{"compound": "Ag2In2SeS3", "space_group": "C2", "system": "In on Ag's site, in the growth that favours it most", "method": "r2SCAN+rVV10 with HSE06 band edges", "remark": "further charges may be stable", "formation energy for EF in the middle of the band gap [eV]": 0.68}
{"compound": "HgCdTe2", "space_group": "P-4m2, No. 115", "system": "Hg-site Pr (Pr_Hg), at the defect's most favorable μ limit", "method": "r2SCAN+rVV10 with HSE06 band edges", "formation energy for EF in the middle of the band gap [eV]": 1.19}
{"compound": "Ag2CdSnSe2S2", "space_group": "Fmm2, No. 42", "system": "Sn-site Al (Al_Sn), at the defect's most favorable μ limit", "method": "r2SCAN+rVV10 with HSE06 band edges", "formation energy for EF in the middle of the band gap [eV]": 0.65}
{"compound": "thortveitite-type Zn2P2O7", "system": "Li interstitial defect (Li_i), at the defect's most favorable μ limit", "method": "r2SCAN with HSE06 band edges", "remark": "further charges may be stable", "formation energy for EF in the middle of the band gap [eV]": 0.91}
{"compound": "MgCdSi2P4", "space_group": "I-4, No. 82", "system": "Si-site As (As_Si), Wyckoff position 2d (0, 0.5, 0.75), growth conditions most favorable for the defect", "method": "r2SCAN with HSE06 band edges", "formation energy for EF in the middle of the band gap [eV]": 1.09}
{"compound": "AgAl3As2Te2", "space_group": "P-4m2, No. 115", "system": "As-site O (O_As), at the defect's most favorable μ limit", "method": "r2SCAN+rVV10 with HSE06 band edges", "formation energy for EF in the middle of the band gap [eV]": 2.83}
{"compound": "GaTeCl", "space_group": "Pnnm", "system": "N on Te's site, in the growth that favours it most", "method": "r2SCAN+rVV10 with HSE06 band edges", "remark": "further charges may be stable", "formation energy for EF in the middle of the band gap [eV]": 1.79}
{"compound": "rhombohedral SbI3", "system": "I interstitial (I_i), at the chemical potentials of the host's decomposition phases", "method": "r2SCAN+rVV10 with HSE06 band edges", "remark": "further charges may be stable", "formation energy for EF in the middle of the band gap [eV]": 1.75}
{"compound": "Ti(SeO3)2", "space_group": "P21/c", "system": "Ta on Ti's site, in the growth that favours it most", "method": "r2SCAN with HSE06 band edges", "remark": "further charges may be stable", "formation energy for EF in the middle of the band gap [eV]": -0.30}
{"compound": "stannite-type Cu2ZnSiTe4", "system": "Cu-site Mg (Mg_Cu), at the defect's most favorable μ limit", "method": "r2SCAN+rVV10 with HSE06 band edges", "remark": "further charges may be stable", "formation energy for EF in the middle of the band gap [eV]": 0.93}
{"compound": "trigonal K2GeF6", "system": "F-site O (O_F), at the defect's most favorable μ limit", "method": "r2SCAN with HSE06 band edges", "formation energy for EF in the middle of the band gap [eV]": 1.75}
{"compound": "LiInMo3O8", "space_group": "P3m1, No. 156", "system": "Li-site Mg (Mg_Li), at the defect's most favorable μ limit", "method": "r2SCAN with HSE06 band edges", "remark": "further charges may be stable", "formation energy for EF in the middle of the band gap [eV]": 0.16}